Calculated properties

According to r2SCAN, the Hf_{i} defect in monoclinic hafnium oxide (space group P21/c) (net spin moment: 0 μB for charge +2, 1 μB for charge +1) (remark: a lower electronic state was found; the host also self-traps holes; such barriers missed their lab check, and real ones can be far lower) has an activation barrier for capture of a hole at charge +1, Marcus model of 2.39 eV.